Calculated properties

We ran r²SCAN on In6YSr (space group P4/mmm) and found that its R at λ = 450 nm is 72 %, its R at λ = 550 nm is 77 %, its R at λ = 633 nm is 77 % and its R at λ = 650 nm is 78 %.